[PET-MAD-S 1.6 (machine-learned potential)] Ag4Cu3Al [R3m, #160], Au on the Ag site (Au_Ag) (site 1 of 4), 1 out of 16: substitutional energy = -0.3 eV
[DFT (r2SCAN)] ZnReF6 [R-3, #148], Al on the Zn site (Al_Zn), 1 out of 4: unit-cell parameter a = 5.029 Å, c-axis lattice parameter = 13.78 Å, average of the 6 shortest interatomic distances from the doping site = 1.823 Å, ΔV/V (per-atom volumes) = -3.029 %
[MACE-MPA-0+D3(BJ) (machine-learned potential)] Hf4SnS7Se3 [P3m1, #156], neutral Hf-site vacancy (V_Hf) (site 4 of 4), 45-atom host supercell, chemical potentials taken from the elemental phases: formation energy E_f = 7.2 eV
[r2SCAN+rVV10] FeIr3 [Pm-3m, #221], Sn on the Ir site (Sn_Ir), 1 out of 24 (remark: doubtful): net spin magnetization integrated over the cell = 30.43 μB
[hybrid DFT (HSE06)] BaSr2Ca3 [P4/mmm, #123]: computed E_gap = 0.0 eV
[DFT-PBEsol] MgRhPdGa [F-43m]: average DOS within approximately ±0.4 eV of the Fermi level = 0.388 states/eV per atom
[HISS] Cu2GeO3 [Cc], (010) surface, 10.6 Å film: electron affinity (EA) = 4.8 eV
[HISS] SrGe2P2 [R-3m, #166], two-dimensional structure, layer number N = 1: computed direct gap E_g,dir = 2.117 eV
[PET-MAD-S 1.6 (machine-learned potential)] Hf8C3N4 [C2/m, #12], Ge on the C site (Ge_C) (site 1 of 2), 1 out of 6: substitutional energy = 4.1 eV
[DFT (r2SCAN)] Ni2Au3CuSn6(11-20) surface [P-31m, #162], slab thickness = 3.6 Å: surface energy = 0.8 J/m2
[HSE12] Al2S3 [C2/m], (100) surface, 22.3 Å film: computed E_gap = 3.0 eV; vs expt.: bulk Al2S3 (α, P61): band gap 4.1 eV (300 K)
[DFT (LDA)] TiPtGa [P63/mmc, #194]: average DOS within approximately ±0.2 eV of the Fermi level = 0.629 states/eV per atom
[DFT-PBEsol] Fe2CoNi(110) surface [Pmmm, #47], slab thickness = 8.1 Å: net magnetic moment μ = 1.9 μB per atom
[hybrid DFT (HSE06)] VCu2(101) surface [I4/mmm, #139], slab thickness = 9.8 Å: electron work function = 4.3 eV
[DFT (r2SCAN)] Nb2MoCo [Fm-3m, #225], Cr on the Nb site (Cr_Nb), 1 out of 16: average DOS within approximately ±0.4 eV of the Fermi level = 0.643 states/eV per atom, spin polarization around the Fermi energy = 32.05 %, net spin magnetization integrated over the cell = 11.46 μB, largest on-site spin moment = 2.744 μB
[hybrid DFT (HSE06)] Mo2CrPtN [P4/mmm], neutral Mo vacancy, 30-atom cell (remark: doubtful): net spin magnetization integrated over the cell = 5.448 μB, largest on-site spin moment = 3.019 μB
[DFT (LDA)] Cs2PdTe2 [Immm], (010) surface, 12.3 Å film: electron affinity (EA) = 3.4 eV
[DFT (r2SCAN)] MnFe2ZnN [P4/mmm]: average DOS within approximately ±0.4 eV of the Fermi level = 0.508 states/eV per atom, spin polarization around the Fermi energy = -64.26 %, largest on-site spin moment = 3.228 μB
[rev-vdW-DF2] Cd5HgO6 [C2/m, #12]: average volume per atom = 14 Å^3/atom
[r2SCAN+D3(BJ)] SnPtS3Te [Cm, #8], Bi on the Te site (Bi_Te) (site 1 of 2), 1 out of 4: substitutional energy = 0.4 eV
[DD-r2SCANH] SrAl4O7 [C2/c, #15]: computed largest spacing between adjacent energy levels near the Fermi level = 7.738 eV, computed energy gap between occupied and unoccupied states = 7.738 eV; vs expt.: SrAl4O7 (C2/c): optical gap 5.11 eV (powder, doped with 15% Dy3+, combustion synthesis, UV absorption)
[DFT-PBEsol] LaRhNiGa2 [P4/nmm], (100) surface, 6.4 Å film: surface energy = 1.5 J/m2
[hybrid DFT (HSE06)] PbAl2S4 [P4/nbm]: formation energy = -1.0 eV atom⁻¹
[r2SCAN+D3(BJ)] TaPt2S3Se3 [P3m1, #156], neutral O interstitial defect (O_i), supercell of 36 atoms: max. displacement of host atoms = 0.709 Å
[HISS] CoPt2 [P-62m], (10-10) surface, 6.3 Å film: average DOS within approximately ±0.2 eV of the Fermi level = 0.313 states/eV per atom, spin polarization around the Fermi energy = -33.57 %, largest on-site spin moment = 2.555 μB
[HSE06+D3] GeRhTe3 [R-3, #148], two-dimensional structure, 3-layer stack: IP = 5.2 eV
[DFT-PBEsol] Mg7Sn [I4/mmm], (100) surface, 6.7 Å film: average DOS within approximately ±0.2 eV of the Fermi level = 0.539 states/eV per atom
[DFT (r2SCAN)] CuGaTe2 [P3m1] (remark: doubtful: the average over energy may be far from the value at the Fermi level itself, and can even change the other way): average DOS within approximately ±0.4 eV of the Fermi level = 0.222 states/eV per atom
[BEEF-vdW] Ba4SbS2 [Cmcm], (110) surface, 8.9 Å film: IP = 2.4 eV
[DFT (r2SCAN)] andalusite (Al2SiO5), Pb on the Al site (Pb_Al) (5-fold site), 1 out of 8: net spin magnetization integrated over the cell = 1 μB, largest on-site spin moment = 0.193 μB
[DFT (r2SCAN)] ScNbC2(11-20) surface [P63/mmc, #194], slab thickness = 4.8 Å: electron work function = 3.4 eV
[hybrid DFT (HSE06)] Pd4Te [Fdd2, #43]: average DOS within approximately ±0.4 eV of the Fermi level = 0.465 states/eV per atom